We ran PET-MAD-S 1.6 (machine-learned potential) on tetragonal Ir<sub>3</sub>Al [I4/mcm] (+1% isotropic strain within the (001) plane) and found that its elastic strain energy is 4.094 meV/atom and its mean in-plane normal stress in the tension-positive convention is 4.540 GPa.

We ran HISS on φ-AgIn2 [I4/mcm] (+1.5% uniaxial strain along [001]) (remark: doubtful: the k-mesh, or the interpolation on it, may be too coarse) and found that its elastic strain energy is 0.758 meV/atom and its uniaxial normal stress (compression negative) is 0.432 GPa.

When monoclinic Cu<sub>4</sub>ZnHgSn<sub>2</sub>Se<sub>6</sub>Te<sub>2</sub> [Cm] (under uniaxial strain of -1.5% in the [010] direction) is calculated with optPBE-vdW, the elastic strain energy is 0.899 meV/atom and the uniaxial normal stress (compression negative) is -0.707 GPa.

When rhombohedral Al<sub>4</sub>Zr<sub>2</sub>C<sub>5</sub> [R-3m] (under uniaxial strain of +1.5% in the [1-100] direction) is calculated with SevenNet-0 (machine-learned potential), the elastic strain energy is 2.272 meV/atom and the uniaxial normal stress (compression negative) is 3.998 GPa.

We ran SevenNet-l3i5 (machine-learned potential) on hexagonal Ba<sub>2</sub>Zn<sub>2</sub>GeSn [P-6m2] (under uniaxial strain of -3% in the [0001] direction) and found that its elastic strain energy is 2.289 meV/atom and its uniaxial normal stress (compression negative) is -0.799 GPa.

We ran MACE-MPA-0 (machine-learned potential) on tetragonal LiLuCl<sub>4</sub> [I4<sub>1</sub>/a] (+2.4% isotropic strain within the (100) plane) and found that its elastic strain energy is 5.301 meV/atom and its mean in-plane normal stress in the tension-positive convention is 1.536 GPa.

We ran SevenNet-0 (machine-learned potential) on tetragonal Cs<sub>2</sub>RbNbOF<sub>5</sub> [I4mm] (+2% isotropic strain within the (100) plane) and found that its elastic strain energy is 1.684 meV/atom and its mean in-plane normal stress in the tension-positive convention is 0.601 GPa.

We ran CHGNet 0.3.0 (machine-learned potential) on tetragonal Sc<sub>6</sub>Ru<sub>4</sub>FeCo [P4/mmm] (under uniaxial strain of +3% in the [100] direction) and found that its elastic strain energy is 2.360 meV/atom and its uniaxial normal stress (compression negative) is 1.564 GPa.

We ran rigid-ion Morse (force field) on orthorhombic SrSnO<sub>3</sub> [Imma] (under uniaxial strain of +1.2% in the [010] direction) and found that its elastic strain energy is 1.298 meV/atom and its uniaxial normal stress (compression negative) is 2.601 GPa.

We ran rev-vdW-DF2 on rhombohedral C<sub>5</sub>N<sub>4</sub> [R3c] (+4.5% shear, axes [1-100] and [11-20]) and found that its elastic strain energy is 0.818 meV/atom and its τ is 0.405 GPa.

When orthorhombic Ti<sub>2</sub>Cl<sub>3</sub>Br<sub>3</sub> [Amm2] (+1.5% isotropic strain within the (010) plane) is calculated with rev-vdW-DF2, the elastic strain energy is 1.205 meV/atom and the mean in-plane normal stress in the tension-positive convention is 0.771 GPa.

We ran r2SCAN+rVV10 on hexagonal WTe<sub>2</sub> [P-6m2] (-1.5% isotropic strain within the (0001) plane) and found that its elastic strain energy is 5.893 meV/atom and its mean in-plane normal stress in the tension-positive convention is -2.409 GPa.

We ran DFT-PBEsol on RhCo6Pt [P4/mmm] (-4.5% biaxial strain in the (100) plane) (remark: doubtful) and found that its elastic strain energy is 51.82 meV/atom.

When monoclinic Ga<sub>2</sub>Al<sub>3</sub>P<sub>5</sub> [Cm] ([100] axis strained by +1.5%, remaining dimensions unchanged) is calculated with GFN1-xTB (tight binding), the elastic strain energy is 2.012 meV/atom and the uniaxial normal stress (compression negative) is 1.944 GPa.

We ran DFT-r2SCAN on trigonal InAl<sub>3</sub>Sb<sub>3</sub>As [P3m1] (-1% isotropic strain within the (11-20) plane) and found that its elastic strain energy is 2.122 meV/atom and its mean in-plane normal stress in the tension-positive convention is -1.161 GPa.

When In4GaN5 [I4/m] (+1.6% uniaxial strain along [100], other dimensions held) is calculated with MACE-MPA-0 (machine-learned potential), the elastic strain energy is 2.630 meV/atom and the uniaxial normal stress (compression negative) is 4.139 GPa.